## lithium titanium oxide (Li2TiO3) (space group C2/c, No. 15), same cell size and shape as Li2ZrO3
DFT (PBE) results
mean nearest-neighbour (NN) spacing: 2.083 Å
average distance from the Ti site to its 6 nearest neighbors: 2.053 Å

## MnP-type PdGe (space group Pnma, No. 62), (010)-plane biaxial strain: +2%, cell clamped out of plane
DFT (PBEsol) results
mean nearest-neighbour (NN) spacing: 2.506 Å
distance from palladium to the closest atom in its first coordination shell: 2.506 Å
longest Pd–neighbour distance in the first coordination sphere: 3.006 Å

## SiC4 (space group R3m, No. 160), same cell size and shape as GeC4
DFT (PBE) results
mean nearest-neighbour (NN) spacing: 1.653 Å
average distance from the Si site to its 4 nearest neighbors: 1.842 Å

## ordered Ta0.8Nb0.2C (space group I4/mmm, No. 139), shear strain of +1.2% between the [001] and [110] directions
DFT (PBE) results
mean nearest-neighbour (NN) spacing: 2.232 Å
distance from niobium to the closest atom in its first coordination shell: 2.240 Å
longest Nb–neighbour distance in the first coordination sphere: 2.248 Å

## rock-salt PbTe (space group Fm-3m), +2.4% uniaxial strain along [001], other dimensions held
DFT (PBEsol) results
mean nearest-neighbour (NN) spacing: 3.215 Å
distance from lead to the closest atom in its first coordination shell: 3.215 Å
longest Pb–neighbour distance in the first coordination sphere: 3.292 Å

## manganese nickel cadmium antimonide (Mn2NiCdSb2) (space group R3m, No. 160), (10-10)-plane biaxial strain: -3%, cell clamped out of plane
DFT (PBEsol) results
mean nearest-neighbour (NN) spacing: 2.527 Å
distance from antimony to the closest atom in its first coordination shell: 2.442 Å
longest Sb–neighbour distance in the first coordination sphere: 2.899 Å

## ScInSe2Te, two-dimensional crystal
DFT (PBEsol) results
mean nearest-neighbour (NN) spacing: 2.745 Å
distance between the outermost atomic planes: 6.531 Å
cell length a: 3.952 Å
average distance from the In site to its 6 nearest neighbors: 2.799 Å

## indium telluride (InTe), two-dimensional crystal, same cell size and shape as InSe
DFT (PBEsol) results
mean nearest-neighbour (NN) spacing: 2.757 Å
distance between the outermost atomic planes: 5.835 Å
average distance from the Te site to its 3 nearest neighbors: 2.772 Å

## zirconium chloride (ZrCl4) (space group P2/c, No. 13), shear strain of +0.75% between the [010] and [001] directions
PBE+D3(BJ) results
mean nearest-neighbour (NN) spacing: 2.395 Å
distance from zirconium to the closest atom in its first coordination shell: 2.325 Å
longest Zr–neighbour distance in the first coordination sphere: 2.681 Å

## Hf2Ti2CN3 (space group Pmm2, No. 25), shear strain of +3.6% between the [010] and [001] directions
DFT (PBE) results
mean nearest-neighbour (NN) spacing: 2.185 Å
distance from nitrogen to the closest atom in its first coordination shell: 2.134 Å
longest N–neighbour distance in the first coordination sphere: 2.292 Å

## potassium yttrium tin oxide (KYSn2O6) (space group P4/mmm, No. 123), same cell size and shape as KYTi2O6
DFT (PBEsol) results
mean nearest-neighbour (NN) spacing: 2.071 Å
average distance from the Sn site to its 6 nearest neighbors: 1.945 Å

## MgSnZn2O4 (space group Cm), +4.5% uniaxial strain along [001], other dimensions held
rev-vdW-DF2 results
mean nearest-neighbour (NN) spacing: 2.041 Å
distance from tin to the closest atom in its first coordination shell: 2.145 Å
longest Sn–neighbour distance in the first coordination sphere: 2.348 Å

## ordered VSe1.5Te0.5 (space group Pmn21, No. 31), same cell size and shape as Mo2Se3Te
PBE+D3(BJ) results
mean nearest-neighbour (NN) spacing: 2.510 Å
average distance from the V site to its 6 nearest neighbors: 2.535 Å

## potassium lanthanum hafnium selenide (KLaHf2Se6) (space group P4/mmm, No. 123), same cell size and shape as KLaRu2Se6
DFT (PBE) results
mean nearest-neighbour (NN) spacing: 2.667 Å
average distance from the Hf site to its 6 nearest neighbors: 2.497 Å

## Sb2AsPO10 (space group C2, No. 5), uniaxial [001] strain of -2.25%, laterally clamped
DFT (PBE) results
mean nearest-neighbour (NN) spacing: 1.717 Å
distance from phosphorus to the closest atom in its first coordination shell: 1.552 Å
longest P–neighbour distance in the first coordination sphere: 1.558 Å

## SrHg intermetallic (space group Pm-3m, No. 221), same cell size and shape as CaHg
DFT (PBE) results
mean nearest-neighbour (NN) spacing: 3.291 Å
average distance from the Sr site to its 8 nearest neighbors: 3.291 Å